Simulation summary

According to HSE06 hybrid DFT, V_O near the m-ZrO$_{2}$(001)/a-SiO$_{2}$ interface (1.8 Å from interface 2 on the m-ZrO$_{2}$ side, 3-fold Zr-coordinated site) (remark: one site in one model) has a total spin moment in charge state 0 of 0.00 Bohr magnetons and a closest Zr–Zr distance across the vacancy at charge 0 of 3.46 angstrom.
At the HSE06 hybrid DFT level, interstitial oxygen near the interface between amorphous HfO$_{2}$ and the underlying amorphous In$_{2}$O$_{3}$ (d = 3.1 Å from interface 1 into a-HfO$_{2}$, bonding: 3 Hf (q = 0), 3 Hf (q = -2)) (remark: one site in one model; its depth differs with its charge) shows a total spin moment in charge state -1 of 1 Bohr magnetons, a nearest-neighbor distance of the O atom, to Hf, charge state -1 of 1.985 angstrom, a Q(O) from IAO analysis, charge state -1 of -0.75 e and a largest Hirshfeld-projected spin on any one atom, an O atom, charge state -1 of 0.59 Bohr magnetons.